Calculated properties

Calculations on a surface Ti atom (bonded to 5 O, and to Cl of the adsorbate; 1.6 Å below the adsorbate-free surface's top heavy atom; one of 2 alike) beside intact adsorbed SiCl4 on hydroxyl-covered anatase TiO2(001) with a terminal OH density of 4.7 × 10¹⁴ cm⁻² (θ = 0.78 nm⁻²) with r2SCAN ΔSCF on r2SCAN+rVV10 geometries (remark: its lab check passed, but had no case like this; the real surface's full reconstruction is left out; its calibration, in a metal, may not carry over; less sure for a transition metal in a compound) yield a Ti 2p3/2 binding energy (referenced to the vacuum level of the adsorbate-free surface, calibrated to one measured line) of 463.44 eV.